First-principles data

Calculations on a shorted capacitor of polar (Pca21) Hf0.5Zr0.5O2 (001) between O-ended RuO2(100) electrodes (8 cation planes thick, ordered alloy, rutile RuO2 strained to fit the film, abrupt single-domain model, polarization counted from cubic fluorite, with 1/2 O added and 1/2 H added for each outermost cation at its top interface, polarized toward the top interface, at the interface that the polarization points away from) with r2SCAN+rVV10 (remark: not checked against measurements) yield a Hf(film)–Ru(electrode) contacts per unit interface area of 6.3 per nm², a shortest distance from a film hafnium atom to an electrode ruthenium atom of 3.09 Å and an average Hf–Ru contact length (Hf in the film, Ru in the electrode) of 3.25 Å.